SnYRbCl6 in P312 was studied in r2SCAN+rVV10 shifted to the HSE06 gap, where its refractive index n (λ → ∞) equals 1.78, its high-frequency dielectric constant equals 3.16, its n at 589 nm equals 1.83, its birefringence Δn at long wavelengths equals 0.055, its refractive-index anisotropy at 589 nm equals 0.064 and its νd equals 22.

Rb2NaAmCl6 in C2/m was studied in r2SCAN+rVV10 shifted to the HSE06 gap, where its refractive index n (λ → ∞) equals 1.61, its high-frequency dielectric constant equals 2.60, its n at 589 nm equals 1.63, its birefringence Δn at long wavelengths equals 0.016, its refractive-index anisotropy at 589 nm equals 0.017 and its νd equals 47.

CaCuF5 in C2/c was studied in r2SCAN shifted to the HSE06 gap, where its refractive index n (λ → ∞) equals 1.61, its high-frequency dielectric constant equals 2.60, its n at 589 nm equals 1.66, its birefringence Δn at long wavelengths equals 0.109, its refractive-index anisotropy at 589 nm equals 0.154 and its νd equals 15.

Within r2SCAN shifted to the HSE06 gap, TaMg2LaN4 in Pmn21 is found to have a refractive index n (λ → ∞) of 2.31, a high-frequency dielectric constant of 5.33, a n at 589 nm of 2.40, a birefringence Δn at long wavelengths of 0.073, a refractive-index anisotropy at 589 nm of 0.082 and a νd of 21.

C5H5F3N2O3 in P21/c was studied in r2SCAN+rVV10 shifted to the HSE06 gap, where its refractive index n (λ → ∞) equals 1.64, its high-frequency dielectric constant equals 2.69, its n at 589 nm equals 1.67, its birefringence Δn at long wavelengths equals 0.282, its refractive-index anisotropy at 589 nm equals 0.313 and its νd equals 26.

Within r2SCAN shifted to the HSE06 gap, Be2(BO3)Br in R-3c is found to have a refractive index n (λ → ∞) of 1.65, a high-frequency dielectric constant of 2.71, a n at 589 nm of 1.66, a birefringence Δn at long wavelengths of 0.072, a refractive-index anisotropy at 589 nm of 0.078 and a νd of 54.

Within r2SCAN+rVV10 shifted to the HSE06 gap, NpTlSe2Cl in P21/m is found to have a refractive index n (λ → ∞) of 2.51, a high-frequency dielectric constant of 6.29, a n at 589 nm of 2.79, a birefringence Δn at long wavelengths of 0.282, a refractive-index anisotropy at 589 nm of 0.601 and a direct absorption edge (α = 1 μm⁻¹) of 1.88 eV.

Within r2SCAN shifted to the HSE06 gap, TaBa2N3 in Cmcm is found to have a refractive index n (λ → ∞) of 2.35, a high-frequency dielectric constant of 5.52, a n at 589 nm of 2.50, a birefringence Δn at long wavelengths of 0.128, a refractive-index anisotropy at 589 nm of 0.127 and a direct absorption edge (α = 1 μm⁻¹) of 2.97 eV.

CuTb3SiSe7 in P63 was studied in r2SCAN shifted to the HSE06 gap, where its refractive index n (λ → ∞) equals 2.77, its high-frequency dielectric constant equals 7.65, its n at 589 nm equals 2.99, its birefringence Δn at long wavelengths equals 0.075, its refractive-index anisotropy at 589 nm equals 0.115 and its direct absorption edge (α = 1 μm⁻¹) equals 2.86 eV.

Pd3P2S8 in P-3m1 was studied in r2SCAN+rVV10 shifted to the HSE06 gap, where its refractive index n (λ → ∞) equals 2.54, its high-frequency dielectric constant equals 6.46, its n at 589 nm equals 2.77, its birefringence Δn at long wavelengths equals 0.196, its refractive-index anisotropy at 589 nm equals 0.220 and its νd equals 7.3.

VAlTe2O8 in P21/c was studied in r2SCAN+rVV10 shifted to the HSE06 gap, where its refractive index n (λ → ∞) equals 2.11, its high-frequency dielectric constant equals 4.47, its n at 589 nm equals 2.18, its birefringence Δn at long wavelengths equals 0.141, its refractive-index anisotropy at 589 nm equals 0.157 and its νd equals 23.

Within r2SCAN shifted to the HSE06 gap, Ru2O5 in C2/m is found to have a refractive index n (λ → ∞) of 3.38, a high-frequency dielectric constant of 11.4, a n at 589 nm of 4.76, a birefringence Δn at long wavelengths of 1.251, a refractive-index anisotropy at 589 nm of 2.601 and a direct absorption edge (α = 1 μm⁻¹) of 2.01 eV.

Within r2SCAN shifted to the HSE06 gap, AgNaF3 in P21/c is found to have a refractive index n (λ → ∞) of 1.86, a high-frequency dielectric constant of 3.47, a n at 589 nm of 2.12, a birefringence Δn at long wavelengths of 0.362, a refractive-index anisotropy at 589 nm of 0.644 and a direct absorption edge (α = 1 μm⁻¹) of 2.71 eV.

Within r2SCAN shifted to the HSE06 gap, AlGaBeSe4 in I-4 is found to have a refractive index n (λ → ∞) of 2.47, a high-frequency dielectric constant of 6.12, a n at 589 nm of 2.61, a birefringence Δn at long wavelengths of 0.003, a refractive-index anisotropy at 589 nm of 0.006 and a νd of 14.

CsCaTmCl6 in P312 was studied in r2SCAN+rVV10 shifted to the HSE06 gap, where its refractive index n (λ → ∞) equals 1.60, its high-frequency dielectric constant equals 2.56, its n at 589 nm equals 1.62, its birefringence Δn at long wavelengths equals 0.003, its refractive-index anisotropy at 589 nm equals 0.003 and its νd equals 46.

PaOTeI in R3m was studied in r2SCAN shifted to the HSE06 gap+SOC, where its refractive index n (λ → ∞) equals 3.62, its high-frequency dielectric constant equals 13.1, its n at 589 nm equals 3.09, its birefringence Δn at long wavelengths equals 0.258, its refractive-index anisotropy at 589 nm equals 0.408 and its direct absorption edge (α = 1 μm⁻¹) equals 0.62 eV.